Computed values

hydroxylated α-cristobalite SiO2(101) (single silanols, 4.9 OH/nm²), band of the antisymmetric N-C stretch of CH3 bonded to N (2 modes per cell) at the reacting site after the step Al-O-H* + Hf(NMe2)4 → Al-O-Hf(NMe2)3* + HNMe2 (earlier: AlMe3 monomer binds at O-H and loses Me as CH4, then H2O replaces the grafted group's Me with OH, releasing CH4 (twice)), 1.6 nm² cell
functional: r²SCAN+rVV10
remark: not checked against measurements; the product may have lower forms
infrared intensity (per cell, field normal to the surface): 13 km/mol